DFT results

[vdW-DF-cx+U] MnPbTeO6 [P312], F_O center, 16.7% F doping (remark: not the ground state): net spin magnetic moment per cell = 4 Bohr magnetons, maximum local spin moment = 3.887 Bohr magnetons
[DFT (r2SCAN)] YLF (LiYF4), (001) slab, 8.0 Å thick: ionization energy = 9.19 eV
[AK13] AgAl4InSe8 [P-42m]: orientationally averaged electronic relative permittivity εr,∞ = 5.196, directionally averaged long-wavelength refractive index = 2.280
[r2SCAN+D3(BJ)] ordered InSe0.25S0.75 [P1]: density ρ = 5.358 g cm⁻³, average nearest-neighbor distance ⟨dNN⟩ = 2.569 Å, lattice parameter a = 6.045 Å, unit-cell edge length b = 6.055 Å, lattice parameter c = 6.122 Å, average distance from Se to its 3 nearest neighbors = 2.676 Å
[DFT (PBEsol)] Y3NiZn2 [P2/m]: elastic Debye temperature θD = 292.0 K
[rVV10] SnS2 [R-3m], Fe substituting for Sn (site 1 of 2), 1 in 12: net spin magnetic moment per cell = 2 Bohr magnetons, maximum local spin moment = 1.933 Bohr magnetons
[DFT (r2SCAN)] Au3TaSe4 [P-43m]: calculated largest eigenvalue gap in the neighborhood of the Fermi level = 0.624 eV, calculated energy gap between occupied and unoccupied states = 0.624 eV
[SOGGA] LiLaC2O6 [C2/c], Cl substituting for O (site 3 of 3), 1 in 24: net spin magnetic moment per cell = 1 Bohr magnetons, maximum local spin moment = 0.324 Bohr magnetons